Simulation summary

Formula; Space group; Functional; Result
La6Sn3N2; I4/mmm; DFT-r2SCAN; ρλ along the worst axis 320 ×10⁻¹⁶ Ω m²
tetragonal La-Sc-Ir compound LaSc2Ir2; I4/mmm; DFT-r2SCAN; ρλ along the worst axis 20.5 ×10⁻¹⁶ Ω m²
tetragonal Ca-Pd-Pt compound Ca5Pd4Pt; P4/mmm; DFT-r2SCAN; ρλ along the worst axis 24.5 ×10⁻¹⁶ Ω m²
orthorhombic Ni-Zn-Sn compound Ni8ZnSn2; Immm; DFT-r2SCAN; "ρλ along the worst axis 12.1 ×10⁻¹⁶ Ω m²; current spin polarisation P 48 %"
rhombohedral Ta3CSe3; R-3; r2SCAN+rVV10; ρλ along the worst axis 56.1 ×10⁻¹⁶ Ω m²
orthorhombic Sr-Pd-Cu compound Sr2Pd5Cu5; Pmmm; DFT-r2SCAN; ρλ along the worst axis 17.8 ×10⁻¹⁶ Ω m²
Cu2Zn6Al; C2/m; DFT-r2SCAN; ρλ along the worst axis 10.6 ×10⁻¹⁶ Ω m²
orthorhombic Cr-Ni-Rh compound Cr6NiRh5; Immm; DFT-r2SCAN; ρλ along the worst axis 10.3 ×10⁻¹⁶ Ω m²